Task: estimate the r²SCAN result for a (101̄0)-oriented VMoN₂ surface (P3̄m1, #164) (4.8 Å film).
Answer: surface energy σ 2.22 J/m2

Task: estimate the r2SCAN+rVV10 result for a sheet of Sb2Se3 (Pnma) (3 layers).
Answer: electron affinity χ 4.21 eV
In the lab, Sb2Se3 (Pnma) shows an electron affinity of 4.15 eV.

Task: estimate the LDA result for the (11-20) surface of PbCdSeTe (R3m) (6.4 Å film).
Answer: ionization energy 5.14 eV

Q: What does LDA give for a two-dimensional structure of Bi₃AsSe₆ (Cm, #8) (2 layers) (remark: doubtful)?
A: The ionization energy is 5.55 eV.

Q: What does PBE give for Ge(As) in NaSn₂As₂ (R3̄m, #166) (1 in 14)?
A: The D(E) averaged from about 0.4 eV below to about 0.4 eV above EF is 0.301 states/eV per atom.

Q: What does WC give for V(O)⁰ (next to 3 Mg and 3 Zn) in Mg₂ZnO₃ (P3̄m1, #164) (24-atom cell, from the pure elements) (remark: doubtful: it includes the strain energy of another functional's geometry)?
A: The formation energy E_f is 5.63 eV.

Task: estimate the vdW-DF-cx result for a (0 1 0)-oriented TlGaAlP₃ surface (Imm2, #44) (6.0 Å film) (remark: doubtful: it includes the strain energy of another functional's geometry).
Answer: surface energy σ 0.90 J/m2

Task: estimate the r2SCAN+D3(BJ) result for V(Te)⁰ (next to 3 Sn) in TiSnS₂Te₂ (P3m1, #156) (24-atom cell) (remark: doubtful).
Answer: D(E) averaged from about 0.4 eV below to about 0.4 eV above EF 0.406 states/eV per atom

Q: What does r2SCAN+D3(BJ) give for a two-dimensional structure of aluminium chloride (AlCl₃) (C2/m, #12) (2 layers) (remark: doubtful)?
A: The electron effective mass m* is 1.16 mₑ.

Task: estimate the LDA result for L12 Pd3Fe (Pm-3m).
Answer: net magnetization 1.07 Bohr magnetons per atom
Experiment gives it a saturation moment per atom of 1.06 μB (Cu3Au type, 300 K).

Q: What does r²SCAN give for V(Sb)⁰ (next to 1 Al and 3 Ga) in Ga₄AlAs₂Sb₃ (R3m, #160) (30-atom cell, from the pure elements) (remark: doubtful: it includes the strain energy of another functional's geometry)?
A: The formation energy E_f is 3.23 eV.

Q: What does r²SCAN give for a (0001)-oriented hexagonal tungsten disilicide surface (6.6 Å film)?
A: The work function φ is 4.31 eV.
In the lab, WSi2 (I4/mmm) shows a work function of 4.7 eV (approximate mid-value of reported values).

Q: What does PBEsol give for the (100) surface of In2Ga3As5 (I-4m2) (6.2 Å film)?
A: The mean distance to the closest neighbouring atom is 2.499 Å, the separation of the film's two opposite outermost atomic planes is 4.709 Å and the shortest interatomic distance d_min is 2.452 Å.

Q: What does PBE+D4 give for bismuth oxytelluride (Bi₂O₂Te) (I4/mmm, #139)?
A: The V/N is 20.5 Å³ per atom.

Task: estimate the PBEsol result for MAX-phase Ti₂GaC.
Answer: lattice parameter a 3.044 Å and cell length c 13.29 Å
In experiments on Ti2GaC (P63/mmc), a = 3.07, c = 13.52 Å (MAX phase).

Task: estimate the PBE result for the (010) surface of Ba2AlSb (Amm2) (7.9 Å film).
Answer: theoretical Eg 0.00 eV